With DFT-PBEsol, we obtain for the (10-10) surface of MnNiSe2 [P-3m1] (6.3 Å film) an E_vac − E_F of 4.96 eV. Calculations on the (110) surface of MgScRhPd [F-43m] (8.9 Å film) with optB86b-vdW yield an E_vac − E_F of 4.19 eV. Calculations on a (100)-oriented surface of LaSc₂Al₂ intermetallic [P4/mbm, #127] (17.0 Å film) with DFT-HSE06 yield an E_vac − E_F of 3.99 eV. Calculations on the zirconium monosulfide(100) surface [P4/nmm, #129] (16.1 Å film) with rev-vdW-DF2 yield an E_vac − E_F of 3.63 eV. With DFT-r2SCAN, we obtain for the (100) surface of V2Ni3 [Cmcm] (19.0 Å film) an E_vac − E_F of 4.51 eV. With BEEF-vdW, we obtain for the (110) surface of Rh8Cu [I4/mmm] (11.3 Å film) an E_vac − E_F of 5.30 eV. Calculations on a (100)-oriented surface of La₄Sn₂O (lanthanum tin oxide) [I4/mmm, #139] (12.1 Å film) with DFT-HSE06 yield an E_vac − E_F of 2.81 eV. Calculations on a (010)-oriented surface of MoNiB₂ (molybdenum nickel boride) [P2₁/m, #11] (7.6 Å film) with r2SCAN+rVV10 yield an E_vac − E_F of 5.01 eV. With DFT-r2SCAN, we obtain for the (10-10) surface of Ni3Au2CuSn6 [P-31m] (6.1 Å film) an E_vac − E_F of 4.39 eV. With SG4, we obtain for a (100)-oriented surface of Ca₂Ni₂Ga₃ intermetallic [C2/m, #12] (13.4 Å film) an E_vac − E_F of 3.11 eV. With DFT-PBEsol, we obtain for a (10-10)-oriented surface of ZrNi₂Si (zirconium nickel silicide) [P6₃/mmc, #194] (3.4 Å film) an E_vac − E_F of 3.67 eV. Calculations on a (110)-oriented surface of TiNb intermetallic [I4/mmm, #139] (8.2 Å film) with DFT-r2SCAN yield an E_vac − E_F of 3.45 eV. Calculations on a (101)-oriented surface of Lu₂BiO₂ (lutetium bismuth oxide) [I4/mmm, #139] (3.6 Å film) with DFT-r2SCAN yield an E_vac − E_F of 3.71 eV. Calculations on a (0001)-oriented slab of Mg₂Sc₃Pd₄ intermetallic (about 9 Å thick (on the ordered crystal's own axes), with Hf for the outermost Sc) with DFT-HSE06 yield an E_vac − E_F of 2.97 eV. Calculations on the (0001) surface of Sr3RhN3 [P63/m] (10.5 Å film) with r2SCAN+SOC yield an E_vac − E_F of 2.82 eV. With DFT-r2SCAN, we obtain for a (001)-oriented surface of Ti₅NbAl₆ intermetallic [Immm, #71] (5.9 Å film) an E_vac − E_F of 4.09 eV. Calculations on a (11-20)-oriented surface of MoPd₃ intermetallic [R-3m, #166] (5.5 Å film) with vdW-DF-cx yield an E_vac − E_F of 4.66 eV. Calculations on a (100)-oriented surface of MgLaSn intermetallic [I4/mmm, #139] (9.1 Å film) with r2SCAN+SOC yield an E_vac − E_F of 3.41 eV. With r2SCAN+SOC, we obtain for a (11-20)-oriented surface of VTa₂NbC₄ (vanadium tantalum niobium carbide) [R-3m, #166] (7.7 Å film) an E_vac − E_F of 3.90 eV. With vdW-DF, we obtain for the (10-10) surface of TiNi2Si6 [P-3m1] (9.6 Å film) an E_vac − E_F of 4.72 eV. Calculations on the (10-10) surface of Sc4RuZnGa2 [R-3m] (4.0 Å film) with DFT-HSE06 yield an E_vac − E_F of 3.43 eV. With PBEsol+SOC, we obtain for a (11-20)-oriented surface of PdCo₂NiGe₂ (palladium cobalt nickel germanide) [P3m1, #156] (4.0 Å film) an E_vac − E_F of 4.74 eV. With HISS, we obtain for a (001)-oriented surface of SrMg₄ intermetallic [I4/m, #87] (10.6 Å film) an E_vac − E_F of 3.34 eV. Calculations on a (001)-oriented surface of LaFeSi₂ (lanthanum iron silicide) [Cmcm, #63] (8.0 Å film) with HSE12s (remark: doubtful) yield an E_vac − E_F of 3.60 eV. With HSE12s, we obtain for the (100) surface of Pt7Ag5 [P2/m] (5.9 Å film) an E_vac − E_F of 5.16 eV. With DFT-PBEsol, we obtain for a (110)-oriented surface of Ca₂YZn₃ intermetallic [P4/mmm, #123] (7.6 Å film) an E_vac − E_F of 3.29 eV. Calculations on the monoclinic Bi₂Rh(001) surface (9.3 Å film) with DFT-r2SCAN yield an E_vac − E_F of 4.38 eV. With DFT-r2SCAN, we obtain for a (001)-oriented surface of Ta₃Ga₂N (tantalum gallium nitride) [P4₁32, #213] (7.0 Å film) an E_vac − E_F of 3.96 eV. Calculations on a (001)-oriented slab of VCuAl intermetallic (about 8 Å thick, with Ag for the outermost Cu) with HISS yield an E_vac − E_F of 4.56 eV. With DFT-HSE06, we obtain for a (110)-oriented surface of PtHg intermetallic [P4/mmm, #123] (8.4 Å film) (remark: doubtful) an E_vac − E_F of 4.66 eV. With HISS, we obtain for the (101) surface of IrAuSn4 [P4/mmm] (3.8 Å film) an E_vac − E_F of 4.42 eV. Calculations on a (001)-oriented surface of W₆Mo intermetallic [I4/mmm, #139] (11.0 Å film) with DFT-r2SCAN yield an E_vac − E_F of 4.10 eV.